DFT results

## Ta (Im-3m), Sb migration by the vacancy mechanism, on Ta's site, paired with a vacancy of Ta
r2SCAN results
Bader charge of Sb (in the lowest state): -0.99 e
magnetic moment of Sb (in the lowest state): 0 μB
relaxation volume (in the lowest state): -4.9 Å³
shortest Sb-Ta distance (in the lowest state): 2.92 Å

## interstitial Sb in amorphous MoN, starting positions at the largest voids, after relaxation, mean over sites
r2SCAN results
remark: a learned potential made the glass
Bader charge of Sb (at rest): 0.05 e
Bader volume of Sb (at rest): 21.7 Å³
magnetic moment of Sb (at rest): 0 μB
distance from Sb to its nearest atom (at rest): 2.44 Å

## cubic RuTi intermetallic (#221), Sb diffusion via vacancies, on the Ti sublattice, in a pair with one Ti vacancy
r2SCAN results
Bader charge of Sb (at the transition state): 0.41 e
magnetic moment of Sb (at the transition state): 0 μB
relaxation volume (at the transition state): 4.8 Å³
shortest Sb-Ru distance (at the transition state): 2.42 Å

## tetragonal tantalum nitride (Ta4N3) (#139), Sb interstitial defect, rock-salt (B1) derivative with ordered vacancies
r2SCAN results
Bader charge of Sb: -0.79 e
magnetic moment of Sb: 0 μB
relaxation volume: 22.6 Å³
shortest Sb-Ta distance: 2.51 Å
shortest Sb-N distance: 3.06 Å

## α-cristobalite SiO2(101) surface with 4.9 single silanol groups per nm², Sb atom (in a molecule with no bond to the surface; bonded to 3 O) of intact adsorbed Sb(OEt)3, θ = 0.61 nm⁻²
r2SCAN on r2SCAN+rVV10 geometries results
remark: less sure, as electrons probably drifted into a level that the hole pulls down
Bader charge of Sb (with the core hole, counting its charge): 2.28 e
adsorbate's gain of Bader electrons with the core hole (which overstates the charge transfer): 0.11

## interstitial Sb in amorphous Ta50Si20N30, starting positions at the largest voids, after relaxation, mean over sites
r2SCAN results
remark: a learned potential made the glass
Bader charge of Sb (at rest): -0.60 e
Bader volume of Sb (at rest): 23.6 Å³
magnetic moment of Sb (at rest): 0 μB
distance from Sb to its nearest atom (at rest): 2.65 Å

## orthorhombic nickel silicide (Ni2Si) (#62), Sb on the Ni site, most favorable crystallographically distinct site
r2SCAN results
Bader charge of Sb: 0.28 e
magnetic moment of Sb: 0 μB
relaxation volume: 14.3 Å³
shortest Sb-Ni distance: 2.50 Å
shortest Sb-Si distance: 2.62 Å

## TiSi (Pnma), Sb migration by the interstitial mechanism, axes b < c < a
r2SCAN results
Bader charge of Sb (at the transition state): -0.98 e
magnetic moment of Sb (at the transition state): 0 μB
relaxation volume (at the transition state): 34.6 Å³
shortest Sb-Ti distance (at the transition state): 2.41 Å
shortest Sb-Si distance (at the transition state): 2.51 Å